{"formula": "triclinic CaReBr₅Cl", "sg": "P1", "case": "at the lattice parameters of CaMnBr₅Cl", "xc": "DFT-HSE06", "highest spin magnetic moment among all atomic sites [μ_B]": 2.142}
{"formula": "MnSiO3", "sg": "R-3", "xc": "r2SCAN+rVV10", "highest spin magnetic moment among all atomic sites [μ_B]": 4.486}
{"formula": "tetragonal Na₂NiBr₅", "sg": "I4mm", "xc": "PBEsol+SOC", "highest spin magnetic moment among all atomic sites [μ_B]": 0.632, "largest single-atom μ_orb (magnitude) [μ_B]": 0.017}
{"formula": "triclinic CuC₂N₂Se₂", "sg": "P1̄", "xc": "rVV10", "highest spin magnetic moment among all atomic sites [μ_B]": 0.398, "density of states N(E) averaged over approximately EF ± 0.2 eV [states/eV per atom]": 0.314, "spin polarization around the Fermi energy [%]": -18.20}
{"formula": "MgMnCu4Si2S8", "sg": "Pm", "xc": "AM05+U", "highest spin magnetic moment among all atomic sites [μ_B]": 4.513}
{"formula": "monoclinic K₂AuCoO₄", "sg": "Pm", "xc": "r2SCAN+rVV10", "highest spin magnetic moment among all atomic sites [μ_B]": 1.620}
{"formula": "monoclinic SrCoS₂O₈", "sg": "C2/m", "case": "at the lattice parameters of BaCoS₂O₈", "xc": "PBEsol+SOC", "highest spin magnetic moment among all atomic sites [μ_B]": 2.634, "largest single-atom μ_orb (magnitude) [μ_B]": 0.142}
{"formula": "rhombohedral TaIrCoAl", "sg": "R3m", "xc": "DFT-PBEsol", "highest spin magnetic moment among all atomic sites [μ_B]": 1.287}